| formula | theory | remark | result |
|---|---|---|---|
| amorphous Sc0.6Ga0.4O1.5 on 4H-SiC | r²SCAN with hybrid band edges | a learned potential made the glass | hole injection barrier 2.17 eV |
| P (010)/MoSe2 (0001) | r²SCAN+rVV10 with HSE06 band edges | - | valence band lineup (film measured from the substrate) 0.873 eV; conduction band lineup (film measured from the substrate) -0.136 eV |
| Al0.125Ga0.875As0.5625Sb0.4375/In0.75Al0.25P on InP(001) | HSE06 + SOC | - | conduction band lineup (second layer measured from the first layer) 0.115 eV; valence band lineup (first layer measured from the second layer) 0.800 eV; theoretical band gap Eg of the first layer 0.843 eV; theoretical band gap Eg of the second layer 1.76 eV |
| P-4m2 InGaAs2(001) [zincblende (100)] on P63/mmc Sc2O2S(0001) | r²SCAN+rVV10 | - | work of separation W_sep 0.504 J m-2; shortest nearest-neighbor distance across the interface 1.98 Å; potential step due to the interface dipole 0.914 eV |
| Pb/InAlP2 (001) | r²SCAN with HSE06 band edges | this method failed a lab check: a barrier's change between two contacts on one III–V crystal; this method failed a lab check: a barrier's change between two nitrides or other such compounds on Si or Ge | ΦBn 1.53 eV; ΦBp 0.705 eV |
| In4Sn3O12 (001) covered by Pt (111) | r²SCAN+rVV10 | this method failed a lab check: work of separation | work of separation W_sep 1.48 J m-2 |
| Na2S5 (011) covered by ZrB12 (110) | r²SCAN+rVV10 | this method failed a lab check: work of separation | work of separation W_sep 1.96 J m-2 |
| In0.125Al0.875P/GaAs on GaAs(001) | HSE06 + SOC | - | conduction band lineup (second layer measured from the first layer) 0.202 eV; valence band lineup (first layer measured from the second layer) -0.847 eV; theoretical band gap Eg of the first layer 1.95 eV; theoretical band gap Eg of the second layer 1.30 eV |